Compound; Symmetry; System; Theory; Result
CuCs5I4; P4/m, #83; -; HSE; calculated bandgap energy 2.19 eV
SrCu2O2; I41/amd; temperature: 300, bands: hse06, carriers: holes, doping: 19; phonons at Γ and the response to a field (r2SCAN); "ε_static as supplied to AMSET 13.5; effective polar phonon energy 29 meV"
K5BiWO4; R-3m; -; r²SCAN; V/N 26.4 A^3/atom
Tl3O2H2Cl; C2/m, #12; -; DD-r2SCANH with spin-orbit coupling; minimum direct energy gap less the fundamental gap with the dielectric-dependent hybrid DD-r²SCANH 0.34 eV
NbLiF6; R-3, #148; -; r2SCAN+rVV10; "wavenumber of the lowest optical phonon at the Γ point 109 cm-1; max. Gamma-point phonon frequency (incl. LO/TO splitting) 723 cm-1"
BeCaK2F6; Fm-3m, #225; -; r²SCAN; V/N 12.8 A^3/atom
Cd2AsO4F; C2/c, #15; -; r²SCAN; calculated Kane energy at the minimum direct band gap 0.00 eV
CeSi5; Immm; -; r²SCAN; "density 4.44 g/cm^3; formation energy with respect to competing phases 155 meV/atom; cohesive energy 4.74 eV/atom; density of states at the Fermi energy 0.54 per eV per atom"